r2SCAN predicts that BaCaAl4 (No. 164) has a dip position in the reflection spectrum of 550 nm and a reflectivity at the dip of 55 %.

r2SCAN predicts that Y3Rh9GeB2 (P-3m1) has a mean atomic volume of 15.8 Å³/atom.

HSE06 predicts that YScGeO5 (No. 15) has a computed electronic band gap of 5.35 eV.

r2SCAN predicts that Tl2NpO4 (I4/mmm) has a hole effective mass in the ab plane of 32 m₀.

r2SCAN gives Sr3CaNi (No. 11) a net magnetization of 0.00 μB/atom.

r2SCAN predicts that Zr2NiRh (No. 38) has a formation energy of -0.65 eV per atom.

r2SCAN predicts that V2Ni9Zn (No. 123) has a real relative permittivity (n² − k²) at 633 nm of -11 and an ε2 at 633 nm of 44.

r2SCAN predicts that AuSnAs2 (C2/m) has an elastic constant C46 of -5.4 GPa.

r2SCAN+U+rVV10 predicts that MnInBr2F (No. 123) has an electron effective mass of 0.24 m₀.

r2SCAN gives Ra2NiN2 (I4/mmm) a shortest Ni–N bond length of 1.74 Å and a shortest Ra–N bond length of 2.91 Å.

r2SCAN+rVV10 gives antimony arsenide (SbAs) (No. 12) a R at λ = 450 nm of 52 %, a R at λ = 550 nm of 52 %, a R at λ = 633 nm of 51 % and a R at λ = 650 nm of 50 %.

r2SCAN predicts that Zr3Ni2RuGa3 (No. 189) has an average QTAIM atomic volume of Zr of 13.9 Å^3, an average QTAIM atomic volume of Ni of 17.2 Å^3, an average QTAIM atomic volume of Ru of 19.3 Å^3 and an average QTAIM atomic volume of Ga of 16.2 Å^3.

r2SCAN predicts that SrYPt10 (No. 47) has an average QTAIM atomic volume of Sr of 16.9 Å^3, an average QTAIM atomic volume of Y of 15.0 Å^3 and an average QTAIM atomic volume of Pt of 18.8 Å^3.

r2SCAN predicts that CrMnFe6 (No. 166) has an EFG Vzz (Cr) of -0.19 ×10²¹ V/m², an electric field gradient asymmetry η at the chromium nucleus of 0.00, an abs(CQ) for Cr of 0.704 MHz, a highest ν_NQR(Cr) of 0.352 MHz, an EFG Vzz (Mn) of -1.62 ×10²¹ V/m² and an electric field gradient asymmetry η at the manganese nucleus of 0.00.

r2SCAN predicts that PtAuZn2 (No. 47) has a ⟨q_Bader⟩(Pt) of -0.71 e, a ⟨q_Bader⟩(Au) of -0.53 e and a ⟨q_Bader⟩(Zn) of 0.62 e.

r2SCAN gives La2Ag4Al5 (Immm) a per-atom electron population of the occupied Al(3p) states of 2.4 and an occupied Al 3p band center relative to the Fermi level of -2.96 eV.

r2SCAN+rVV10 predicts that In3Te (No. 166) has a ⟨q_Bader⟩(In) of 0.23 e and a ⟨q_Bader⟩(Te) of -0.70 e.

r2SCAN predicts that Y5PtS4 (I4/mmm) has a mean atomic volume of 21.9 Å³/atom.

r2SCAN predicts that Ni2RuSe4 (No. 2) has an EFG Vzz (Ni) of -4.59 ×10²¹ V/m², an electric field gradient asymmetry η at the nickel nucleus of 0.69, an abs(CQ) for Ni of 18.0 MHz, a highest ν_NQR(Ni) of 9.69 MHz, an EFG Vzz (Ru) of 5.95 ×10²¹ V/m² and an electric field gradient asymmetry η at the ruthenium nucleus of 0.94.

r2SCAN predicts that Co3Sn2 (No. 166) has a net magnetization of 0.92 μB/atom.

r2SCAN predicts that La4Mg7Si6 (No. 12) has an ωp of 1.90 eV, an RMS Fermi velocity of 3.09 ×10⁵ m/s, a ρ0 × λ of 45.7 ×10⁻¹⁶ Ω m², a lowest Drude plasma frequency of 1.43 eV, a largest intraband plasma frequency of 2.33 eV and a ρ0λ along the best axis of 32.1 ×10⁻¹⁶ Ω m².

r2SCAN shifted to the HSE06 gap gives NdDyS3 (Pnma) a refractive index extrapolated to infinite wavelength of 2.63, a clamped-ion dielectric permittivity ε(∞) of 6.94, a 589 nm refractive index of 2.85, an optical anisotropy Δn in the long-wavelength limit of 0.042, a double refraction for 589 nm light of 0.037 and an E_onset (direct absorption, α = 1/μm) of 2.02 eV.

r2SCAN+SOC predicts that K2SrThSe4 (P2/m) has a r2SCAN band gap with spin-orbit coupling of 2.32 eV.

r2SCAN gives Cs2Cu3SnF12 (No. 14) a ΔE_hull of 0.0 meV/atom, an E_coh of 3.92 eV per atom, a crystallographic density Dx of 4.52 g/cm3 and a DFT+SOC formation energy of -2.425 eV per atom.

r2SCAN+rVV10 predicts that C3H10NO5P (No. 14) has a shortest H–O bond length of 0.98 Å, a shortest H–N bond length of 1.04 Å, a shortest C–H bond length of 1.09 Å, a shortest C–O bond length of 1.22 Å, a shortest H–P bond length of 1.41 Å and a shortest P–O bond length of 1.51 Å.

r2SCAN+SOC gives GaPSe4 (No. 16) a magnitude of the valence-band spin splitting of 0.00 meV, a valence-band linear Rashba/Dresselhaus spin-splitting coefficient of 0.06 eV Å, a spin splitting ΔCB of 0.00 meV and a spin-splitting parameter α of the conduction band of 0.06 eV Å.

r2SCAN predicts that Mg2B (No. 166) has a hyperbolic spectral bandwidth Δ(ħω) of 0.40 eV and a mean imaginary part of the interband dielectric function from 800 to 2500 nm of 49.

r2SCAN gives CaLaIn2 (No. 123) an interband imaginary permittivity ε″ at 0.5 eV of 50, an interband imaginary permittivity ε″ at 0.75 eV of 12, an interband imaginary permittivity ε″ at 1 eV of 21, an interband imaginary permittivity ε″ at 1.25 eV of 27, an interband imaginary permittivity ε″ at 1.5 eV of 28 and an interband imaginary permittivity ε″ at 2 eV of 22.

r2SCAN predicts that Th2Ru6C5 (No. 127) has an interband imaginary permittivity ε″ at 0.5 eV of 57, an interband imaginary permittivity ε″ at 0.75 eV of 42, an interband imaginary permittivity ε″ at 1 eV of 28, an interband imaginary permittivity ε″ at 1.25 eV of 28, an interband imaginary permittivity ε″ at 1.5 eV of 32 and an interband imaginary permittivity ε″ at 2 eV of 21.

r2SCAN gives recoil-free γ-ray resonance absorption by neptunium-237 in KAg2NpBr8 (No. 2) a Np IS vs. NpAl2 of -2 mm/s.

r2SCAN predicts that Ca2MnPd4Ge3 (P-4m2) has a volume scaling exponent of the magnetic moment of 0.31 and a bulk modulus under hydrostatic loading of 95.5 GPa.

r2SCAN gives ScMoAl2 (Immm) an incompressibility of 129 GPa.